AuLaBaTe<sub>2</sub>S (Cmcm, no. 63), (130)-oriented surface, top layer Au, then S / r²SCAN+rVV10 / shift of the outer Au atoms toward the vacuum, relative to the slab midplane: -0.74 Å
delafossite AgScO2 (R-3m), (01-12) surface, ending in O over AgSc, from the bulk band edges / HSE06 / electron affinity: 2.63 eV
BiIn<sub>3</sub>Te (P2<sub>1</sub>/m, no. 11) / r²SCAN+rVV10 / Fermi-level density of states g(E<sub>F</sub>) in the presence of SOC: 0.03 per eV per atom
C<sub>12</sub>H<sub>8</sub>Cl<sub>2</sub>CoN<sub>4</sub>S<sub>2</sub> (P-1, no. 2), (001)-oriented surface, top layer Cl, then Cl, H and C, from the bulk band edges / HSE06 / electron affinity: 2.40 eV
AlGa<sub>3</sub>N<sub>4</sub> (Pm, no. 6), N monovacancy (VN), at (0.88, 0, 0.67), Wyckoff 1a / DD-RSH-CAM (remark: further charges may be stable) / (3+/+) CTL above the VBM: 0.83 eV / (3+/+) CTL below the CBM: 3.43 eV / (+/0) CTL above the VBM: 3.81 eV / (+/0) CTL below the CBM: 0.44 eV / (0/-) CTL above the VBM: 4.00 eV / (0/-) CTL below the CBM: 0.25 eV
ZnHg<sub>3</sub>S<sub>4</sub> (P-43m, no. 215), Zn-on-Hg antisite (ZnHg), growth conditions most conducive to defect formation / r²SCAN+rVV10 with HSE06 band edges / formation energy at the VBM for charge state +2: 0.53 eV / formation energy at the VBM for charge state 0: -0.02 eV
BiSrLi (Pnma, no. 62), (101)-oriented surface, top layer Li, then Bi / r²SCAN+rVV10 / empty surface state depth below E<sub>C</sub>: 0.24 eV / direction-averaged surface stress (tensile positive): 0.1 N/m
rock salt lutetium monoselenide, (111)-oriented surface, top layer a half layer of Se, then Lu / r2SCAN / shift of the outer Se atoms toward the vacuum, relative to the slab midplane: -0.02 Å
Ga<sub>2</sub>La (P6/mmm, no. 191), (0001)-oriented surface, top layer La, then 2 Ga and, on the other side, top layer 2 Ga, then La / r2SCAN / γ<sub>avg</sub>: 1.40 J m⁻² / mean direction-averaged surface stress (tensile positive): -0.1 N/m
Ir<sub>2</sub>RhNb (P4/mmm, no. 123), (111)-oriented surface, top layer Ir2RhNb, then Ir2RhNb / r2SCAN / direction-averaged surface stress (tensile positive): 2.7 N/m
barium monoferrite (BaFe2S4) (I4/m), (100) surface, ending in S over S and BaFe2 / r2SCAN / site-projected magnetic moment of the outermost Fe atoms: 3.22 Bohr magnetons
Tb4Sb3 (I-43d), dilute Cu solute / r²SCAN+rVV10 (remark: it replaces Sb; with a chemical potential of -2.51 eV for the replaced atom) / heat of solution ΔH<sub>sol</sub> from the pure element: 0.31 eV